- C40 TaSi2 (P6422), Re substituting for Ta, 1 in 18: DFT-r2SCAN DOS near EF (about ±0.4 eV) 0.275 states/eV per atom
- triclinic Pt₅S₄Se₃Te₃ (No. 1), neutral antisite S on the Se sublattice (site 3 of 3), 30-atom cell: HISS DOS near EF (about ±0.4 eV) 0.127 states/eV per atom
- hexagonal Ba₅Ag₃ (No. 193): AM05 DOS near EF (about ±0.4 eV) 0.877 states/eV per atom
- rhombohedral Sc₂Co₃Pt (No. 166), Zn-for-Co substitution, 16.7% Zn: DFT-r2SCAN DOS near EF (about ±0.4 eV) 0.659 states/eV per atom, spin polarization near EF -27.82 %, cell spin magnetic moment 5.048 μB, maximum local spin moment 1.532 μB
- AuCu5 (Cmmm), neutral Cu vacancy (site 2 of 3), 36-atom cell: HSEsol DOS near EF (about ±0.4 eV) 0.224 states/eV per atom
- Ti (P6/mmm), Zn substituting for Ti (11-fold site), 1 in 36: DFT-PBEsol DOS near EF (about ±0.4 eV) 1.164 states/eV per atom
- monoclinic Mg₂Ni₁₀AsP₃ (No. 5): DFT-PBEsol DOS near EF (about ±0.4 eV) 0.573 states/eV per atom, highest Γ-point phonon frequency of the simulation cell 454.7 1/cm, E_mix (ref. MgNi₅P₂ and MgNi₅As₂, both Immm) 3.457 meV/atom
- Ca2Ag5Zn2 (P4/mmm), neutral Ag vacancy (next to 2 Zn), 36-atom cell: N12 DOS near EF (about ±0.4 eV) 0.406 states/eV per atom